First-principles data

At the r²SCAN+rVV10 level, Fm$\bar{3}$m CoSi$_{2}$(111) with a R$\bar{3}$m Pt$_{3}$Te$_{4}$(0001) overlayer shows an ideal work of separation of 0.944 J/m^2, a minimum atom–atom distance between film and substrate of 2.61 Å and a work function difference (Pt$_{3}$Te$_{4}$ minus CoSi$_{2}$) of -0.486 eV.
According to r²SCAN+rVV10, P-6m2 NbN(10-10) on R-3m CaCN2(01-12), fit 2 (remark: this method failed a lab check: work of separation) has an ideal work of separation of 0.798 J/m^2.
At the r²SCAN+rVV10 level, Fm$\bar{3}$m Cu(110) with a Pnma Pt$_{3}$Ge$_{2}$(100) overlayer shows an ideal work of separation of 3.59 J/m^2, a minimum atom–atom distance between film and substrate of 2.55 Å and a work function difference (Pt$_{3}$Ge$_{2}$ minus Cu) of 0.518 eV.
According to r²SCAN+rVV10, Fm$\bar{3}$m Rh$_{2}$P(111) with a R$\bar{3}$m Bi(01$\bar{1}$2) overlayer, fit 3 has an ideal work of separation of 1.68 J/m^2, a minimum atom–atom distance between film and substrate of 2.75 Å and a work function difference (Bi minus Rh$_{2}$P) of -0.620 eV.
According to r²SCAN+rVV10, P$\bar{6}$m2 MoP(0001) with a Fm$\bar{3}$m Al(111) overlayer, fit 4 has an ideal work of separation of 4.28 J/m^2, a minimum atom–atom distance between film and substrate of 2.51 Å and a work function difference (Al minus MoP) of -0.0880 eV.
At the r²SCAN+rVV10 level, Fm$\bar{3}$m Au(111) with a Pm$\bar{3}$m VTc(111) overlayer, fit 2 shows an ideal work of separation of 3.50 J/m^2, a minimum atom–atom distance between film and substrate of 2.59 Å and a work function difference (VTc minus Au) of -1.16 eV.
According to r²SCAN+rVV10, Pnma SrTa2O6(100) on Amm2 BaTiO3(010) has an ideal work of separation of 2.45 J/m^2, a minimum atom–atom distance between film and substrate of 2.08 Å and an interface dipole potential of 0.647 eV.
According to r²SCAN+rVV10, I4/mmm TiAl3(001) on I4/mmm NbGa3(001), fit 2 has an ideal work of separation of 4.19 J/m^2, a minimum atom–atom distance between film and substrate of 2.82 Å and a work function difference (TiAl$_{3}$ minus NbGa$_{3}$) of -0.292 eV.
According to r²SCAN+rVV10, Sb(0001) bonded to anti-anatase-type Mo$_{2}$N(001) has an ideal work of separation of 1.41 J/m^2, a wetting angle θ of 0 deg and an interfacial spacing d of 2.35 Å.
At the r²SCAN+rVV10 level, I$\bar{4}$2d CuGaS$_{2}$(110) with an I4/mmm TiAl$_{3}$(001) overlayer (remark: this method failed a lab check: work of separation) shows an ideal work of separation of 1.89 J/m^2.
According to r²SCAN+rVV10, P2$_{1}$/c La$_{2}$SiO$_{5}$(100) with a P$\bar{3}$m1 La$_{2}$O$_{3}$(0001) overlayer has an ideal work of separation of 1.08 J/m^2, a minimum atom–atom distance between film and substrate of 2.34 Å and an interface dipole potential of 1.08 eV.
According to r²SCAN+rVV10, I4/mcm TiSb$_{2}$(112) with a P$\bar{3}$m1 TiSe$_{2}$(0001) overlayer has an ideal work of separation of 0.566 J/m^2, a minimum atom–atom distance between film and substrate of 2.66 Å and a work function difference (TiSe$_{2}$ minus TiSb$_{2}$) of 1.07 eV.
At the r²SCAN+rVV10 level, P42/mnm ZnF2(100) on P-4m2 CdZnTe2(112) [zincblende (110)] shows an ideal work of separation of 0.503 J/m^2, a minimum atom–atom distance between film and substrate of 2.09 Å and an interface dipole potential of 0.784 eV.
According to r²SCAN+rVV10, R3m NiS(11-20) on Fm-3m YH2(111) has an ideal work of separation of 2.06 J/m^2, a minimum atom–atom distance between film and substrate of 1.62 Å and a work function difference (NiS minus YH$_{2}$) of 2.82 eV.
At the r²SCAN+rVV10 level, P$\bar{4}$2$_{1}$m BaTe$_{3}$(101) with a P2$_{1}$2$_{1}$2$_{1}$ BaSiO$_{3}$(001) overlayer, fit 2 shows an ideal work of separation of 0.438 J/m^2, a minimum atom–atom distance between film and substrate of 2.56 Å and an interface dipole potential of -1.22 eV.
At the r²SCAN+rVV10 level, P2/c YTaO$_{4}$(010) with a P2$_{1}$/m Ir$_{4}$Si$_{5}$(001) overlayer (remark: this method failed a lab check: work of separation) shows an ideal work of separation of 1.26 J/m^2.
At the r²SCAN+rVV10 level, F$\bar{4}$3m GaAs(110) with a Fm$\bar{3}$m HoN(100) overlayer shows an ideal work of separation of 0.627 J/m^2, a minimum atom–atom distance between film and substrate of 1.98 Å and an interface dipole potential of -1.46 eV.
At the r²SCAN+rVV10 level, P6$_{3}$mc GaN(11$\bar{2}$0) with a Pmmn RuB$_{2}$(110) overlayer (remark: this method failed a lab check: work of separation) shows an ideal work of separation of 2.39 J/m^2.
According to r²SCAN+rVV10, Pm$\bar{3}$m BaSnO$_{3}$(110) with a Fm$\bar{3}$m K$_{2}$S(110) overlayer has an ideal work of separation of 1.08 J/m^2, a minimum atom–atom distance between film and substrate of 2.43 Å and an interface dipole potential of -2.30 eV.
According to r²SCAN+rVV10, Pnnm Pd2B(110) on P-3m1 CaZn2As2(0001) (remark: this method failed a lab check: work of separation) has an ideal work of separation of 1.72 J/m^2.
According to r²SCAN+rVV10, C2/c Nb$_{2}$O$_{5}$(111) with a C2/c BiO$_{2}$(111) overlayer has an ideal work of separation of 1.79 J/m^2, a minimum atom–atom distance between film and substrate of 1.97 Å and an interface dipole potential of 0.226 eV.
According to r²SCAN+rVV10, Immm RbO(011) on Pn-3m SiC2N4(100), fit 2 has an ideal work of separation of 0.502 J/m^2 and a minimum atom–atom distance between film and substrate of 2.94 Å.
At the r²SCAN+rVV10 level, I4$_{1}$/a BaMoO$_{4}$(001) with a Fd$\bar{3}$m LaRu$_{2}$(100) overlayer (remark: this method failed a lab check: work of separation) shows an ideal work of separation of 1.42 J/m^2.
According to r²SCAN+rVV10, P6$_{3}$/mmc V$_{2}$GaC(0001) with a P6$_{3}$/mmc Ru(10$\bar{1}$1) overlayer has an ideal work of separation of 6.27 J/m^2, a minimum atom–atom distance between film and substrate of 2.36 Å and a work function difference (Ru minus V$_{2}$GaC) of 0.188 eV.